According to DFT-r2SCAN, an extra K atom in amorphous Ru70Ta30 (relaxed from the largest voids, mean over sites) (remark: a learned potential made the glass) has a Bader charge of K (at rest) of 0.53 e, a Bader volume of K (at rest) of 13.4 Å³, a magnetic moment of K (at rest) of 0 μB and a distance from K to its nearest atom (at rest) of 2.69 Å.